Simulation summary

Q: What does HSE06 give for neutral O_i in alumina [R-3] (40 atoms per supercell)?
A: The calculated largest gap near E_F is 7.222 eV and the calculated energy gap between occupied and unoccupied states is 7.222 eV.
When undoped Al2O3 (phase not stated) is measured, the band gap is 9.0 eV (bulk).

Q: What does EAM (force field) give for CoPtPdNi [P4mm]?
A: The lowest ω_opt(Γ) (< 0 if imaginary) is 93.49 cm⁻¹.

Task: estimate the r2SCAN+D4 result for Cd2PCl [R3m].
Answer: E_form -0.50 eV per atom

Q: What does PBE give for the (001) CoNiGeSi surface [P2_1/m] (17.5 Å thick film)?
A: The density of states within about 0.2 eV of the Fermi energy is 0.444 states/eV per atom.